Crystal & Symmetry & Theory & Remark & Electron effective mass m* [m_0] \\
\hline
cubic SrGeBr6 & Fm-3m & HISS & - & 0.35 \\
tetragonal Cs2SF4Cl2 & I4/m & SG4 & doubtful & 2.39 \\
Mg3Te2S & Cc & DFT-PBEsol & - & 0.19 \\
monoclinic Bi2LuO4F & C2/m & DFT-PBEsol & - & 0.39 \\